Within r2SCAN + Boltzmann transport, LuPdIn (P-62m, hexagonal) (remark: this method missed its lab check; the phonons aren't converged) is found to have a ρph along the a axis at 673 K of 117 uOhm cm, an electron-phonon resistivity at 673 K along [001] of 55.1 uOhm cm and a directionally averaged electron-phonon resistivity at 673 K of 85.3 uOhm cm.
Within r2SCAN + Boltzmann transport, L10 PdCd (remark: this method missed its lab check) is found to have a ρph along the a axis at 673 K of 10.1 uOhm cm, an electron-phonon resistivity at 673 K along [001] of 5.20 uOhm cm and a directionally averaged electron-phonon resistivity at 673 K of 7.68 uOhm cm.
Within r2SCAN + Boltzmann transport, C49 titanium disilicide (Cmcm, orthorhombic) (remark: this method missed its lab check) is found to have a ρph along the a axis at 673 K of 35.1 uOhm cm, an electron-phonon resistivity at 673 K along [010] of 95.9 uOhm cm, an electron-phonon resistivity at 673 K along [001] of 33.9 uOhm cm and a directionally averaged electron-phonon resistivity at 673 K of 43.9 uOhm cm.
Within RPBE + Boltzmann transport, SrCu2Ga (R-3m, rhombohedral) (remark: the same calculation in r2SCAN missed its lab check) is found to have a ρph along the a axis at 673 K of 25.6 uOhm cm, an electron-phonon resistivity at 673 K along [001] of 165 uOhm cm and a directionally averaged electron-phonon resistivity at 673 K of 35.6 uOhm cm.
4H-elemental silver (P63/mmc, hexagonal) was studied in RPBE + Boltzmann transport, where its ρph along the a axis at 673 K equals 5.41 uOhm cm, its electron-phonon resistivity at 673 K along [001] equals 5.27 uOhm cm and its directionally averaged electron-phonon resistivity at 673 K equals 5.36 uOhm cm.
Within r2SCAN + Boltzmann transport, SrAg5 (P6/mmm, hexagonal) (remark: this method missed its lab check) is found to have a ρph along the a axis at 673 K of 23.7 uOhm cm, an electron-phonon resistivity at 673 K along [001] of 10.6 uOhm cm and a directionally averaged electron-phonon resistivity at 673 K of 16.8 uOhm cm.
LuNi4B (P6/mmm, hexagonal) was studied in RPBE + Boltzmann transport (remark: the same calculation in r2SCAN missed its lab check), where its ρph along the a axis at 673 K equals 66.4 uOhm cm, its electron-phonon resistivity at 673 K along [001] equals 26.7 uOhm cm and its directionally averaged electron-phonon resistivity at 673 K equals 44.3 uOhm cm.
Within RPBE + Boltzmann transport, CrB-type yttrium monosilicide (remark: the same calculation in r2SCAN missed its lab check) is found to have a ρph along the a axis at 673 K of 180 uOhm cm, an electron-phonon resistivity at 673 K along [010] of 95.6 uOhm cm, an electron-phonon resistivity at 673 K along [001] of 29.5 uOhm cm and a directionally averaged electron-phonon resistivity at 673 K of 60.2 uOhm cm.
Within RPBE + Boltzmann transport, L10 PdZn (remark: the same calculation in r2SCAN missed its lab check) is found to have a ρph along the a axis at 673 K of 12.9 uOhm cm, an electron-phonon resistivity at 673 K along [001] of 6.53 uOhm cm and a directionally averaged electron-phonon resistivity at 673 K of 9.72 uOhm cm.
Pt2Mo-type VNi2 (Immm, orthorhombic) was studied in PBEsol + Boltzmann transport (remark: the same calculation in r2SCAN missed its lab check), where its ρph along the a axis at 673 K equals 22.0 uOhm cm, its electron-phonon resistivity at 673 K along [010] equals 30.1 uOhm cm, its electron-phonon resistivity at 673 K along [001] equals 91.3 uOhm cm and its directionally averaged electron-phonon resistivity at 673 K equals 33.5 uOhm cm.
Ti2InC MAX phase was studied in RPBE + Boltzmann transport (remark: the same calculation in r2SCAN missed its lab check), where its ρph along the a axis at 673 K equals 24.7 uOhm cm, its electron-phonon resistivity at 673 K along [001] equals 119 uOhm cm and its directionally averaged electron-phonon resistivity at 673 K equals 33.5 uOhm cm.
Rh2Si (Pnma) was studied in r2SCAN + SOC + Boltzmann transport (remark: the same calculation in r2SCAN missed its lab check; the mean free path is too short for Boltzmann transport to be reliable), where its ρph along the a axis at 673 K equals 140 uOhm cm, its electron-phonon resistivity at 673 K along [010] equals 152 uOhm cm, its electron-phonon resistivity at 673 K along [001] equals 104 uOhm cm and its directionally averaged electron-phonon resistivity at 673 K equals 128 uOhm cm.